First-principles data

[harmonic transition-state theory on r2SCAN+rVV10//rev-vdW-DF2] NH2* + O* → NH* + OH* step on the (10-11) surface of Ru (remark: the same calculation in rev-vdW-DF2 missed its lab check on barriers; the barrier may be too low, as DFT didn't follow the whole path): log10 of the forward rate coefficient in s⁻¹ per surface site at 200 °C, for unit coverages of the reactants = 3.9, log10 of the forward rate coefficient in s⁻¹ per surface site at 300 °C, for unit coverages of the reactants = 5.4, log10 of the forward rate coefficient in s⁻¹ per surface site at 400 °C, for unit coverages of the reactants = 6.5, log10 of the reverse rate constant in s⁻¹ at 300 °C, per site at unit coverages = 3.7
[harmonic transition-state theory on optB88-vdW//rev-vdW-DF2] the reaction MoH2(Cp)* → MoH2* + (Cp)* on Mo(111) (remark: the same calculation in rev-vdW-DF2 missed its lab check on barriers): log₁₀ of the forward rate constant k_f (s⁻¹) at 200 °C = 4.3, log₁₀ of the forward rate constant k_f (s⁻¹) at 300 °C = 5.7, log₁₀ of the forward rate constant k_f (s⁻¹) at 400 °C = 6.8, log10 of the reverse rate constant in s⁻¹ at 300 °C, per site at unit coverages = 5.4